- LiSr2OsN4 in P21/m: DFT-r2SCAN effective mass of electrons along the crystallographic b axis 2.1 mₑ, m_e* at 3° from c 4.7 mₑ, electron mass in a direction 3° away from the perpendicular to the b–c plane 19 mₑ
- CdCs3I4NO3 in Pnma, no. 62: r²SCAN+rVV10 conduction-band effective mass along a 5.3 mₑ, electron effective mass along c 9.0 mₑ, effective mass of electrons along the crystallographic b axis 9.7 mₑ
- K3CrW2O9 in P-3m1: r²SCAN+U in-plane (ab) electron effective mass 0.92 mₑ, electron effective mass along c 13 mₑ
- C6H18I2N2 in P2_1/c, no. 14: r²SCAN+rVV10 effective mass of electrons at an angle of 27° to [101] 0.61 mₑ, effective mass of electrons at an angle of 11° to [10−1] 0.95 mₑ, effective mass of electrons along the crystallographic b axis 1.9 mₑ
- SrCa3Mn3TiO12 in Amm2: r²SCAN+U conduction-band effective mass along a 0.25 mₑ, electron effective mass along c 0.66 mₑ, effective mass of electrons along the crystallographic b axis 0.66 mₑ
- NaGdSe2 in R-3m: r²SCAN+rVV10 in-plane (ab) electron effective mass 0.57 mₑ, electron effective mass along c 0.74 mₑ
- C16H19CrS2 in P-1: r²SCAN+rVV10 effective electron mass along a direction 2° from [010] 3.5 mₑ, effective electron mass at 8° to the a direction 15 mₑ
- Li2MgZrTe4 in P2/m: r²SCAN+rVV10 effective mass of electrons along the crystallographic b axis 0.14 mₑ, effective electron mass m*_e (∥ [101]) 0.57 mₑ, effective electron mass m*_e (∥ [10−1]) 4.8 mₑ
- Rb2PrGdO4 in P-3m1: DFT-r2SCAN in-plane (ab) electron effective mass 0.69 mₑ, electron effective mass along c 1.3 mₑ
- BiCdCl6Fr in P312, no. 149: r²SCAN+rVV10 in-plane (ab) electron effective mass 1.2 mₑ, electron effective mass along c 3.0 mₑ
- Cs3Ho2Se6Tm in C2/m, no. 12: r²SCAN+rVV10 effective mass of electrons along the crystallographic b axis 0.42 mₑ, conduction-band effective mass along a 0.42 mₑ, m_e* (⊥ ab) 0.54 mₑ
- H3SiTe in P-1, no. 2: r²SCAN+rVV10 effective mass of electrons along the crystallographic b axis 0.030 mₑ, effective mass of electrons at an angle of 20° to [10−1] 14 mₑ, effective mass of electrons at an angle of 5° to [101] 23 mₑ
- CuLa2S5Sc in Pnma, no. 62: DFT-r2SCAN effective mass of electrons along the crystallographic b axis 0.49 mₑ, electron effective mass along c 0.55 mₑ, conduction-band effective mass along a 1.1 mₑ
- ClF in P21/c: r²SCAN+rVV10 effective mass of electrons along the crystallographic b axis 0.60 mₑ, electron effective mass perpendicular to the bc plane 0.86 mₑ, electron effective mass along c 1.9 mₑ
- Fr2GeP2 in Ibam, no. 72: r²SCAN+rVV10 electron effective mass along c 0.43 mₑ, conduction-band effective mass along a 0.91 mₑ, effective mass of electrons along the crystallographic b axis 1.3 mₑ
- K4O4Zr in P-1, no. 2: DFT-r2SCAN electron mass in a direction 25° away from the perpendicular to the b–c plane 0.52 mₑ, effective electron mass at 22° to the b* axis 0.56 mₑ, effective mass of electrons at an angle of 4° to [101] 0.62 mₑ
- Co2La2O7 in I-4, no. 82: r²SCAN+U in-plane (ab) electron effective mass 0.84 mₑ, electron effective mass along c 7.2 mₑ
- CsPb(HF2)3 in R-3: DFT-r2SCAN in-plane (ab) electron effective mass 1.4 mₑ, electron effective mass along c 1.8 mₑ
- C11H12O4 in P-1, no. 2: r²SCAN+rVV10 electron mass 20° off the ab-plane normal 6.0 mₑ, effective mass of electrons at an angle of 8° to [1−10] 16 mₑ, effective mass of electrons at an angle of 21° to [11−1] 39 mₑ
- ORb2Se2Si in C2/m, no. 12: r²SCAN+rVV10 effective electron mass at 14° to the a direction 0.28 mₑ, electron mass 14° off the ab-plane normal 0.35 mₑ, effective mass of electrons along the crystallographic b axis 0.49 mₑ
- Ba5Sn2As6 in Pbam: r²SCAN+rVV10 electron effective mass along c 0.13 mₑ, effective mass of electrons along the crystallographic b axis 0.25 mₑ, conduction-band effective mass along a 0.33 mₑ
- Cu4TiSe4 in I-42m: DFT-r2SCAN in-plane (ab) electron effective mass 1.5 mₑ, electron effective mass along c 1.1 mₑ
- CoNa2S2 in Ibam, no. 72: DFT-r2SCAN electron effective mass along c 4.0 mₑ, conduction-band effective mass along a 4.6 mₑ, effective mass of electrons along the crystallographic b axis 32 mₑ
- C14H11Cl2NO in Cc, no. 9: r²SCAN+rVV10 electron effective mass along c 4.6 mₑ, effective mass of electrons along the crystallographic b axis 11 mₑ